Computed values

| Crystal | Symmetry | Functional | Mean bond length at the Mg site for 4-fold coordination [Å] |
|---|---|---|---|
| Cd2Mg3ZnTe6 | P1, #1 | DFT-PBEsol | 2.783 |